Computed values

Compound & Space group & Theory & Remark & Mixing energy relative to Si₆CGe₅ and Si₆CSn₅ in the C2 structure [meV atom⁻¹] \\
\hline
Si₆CSn₃Ge₂ & C2, monoclinic & LDA & doubtful: it includes the strain energy of another functional's geometry & 51.33 \\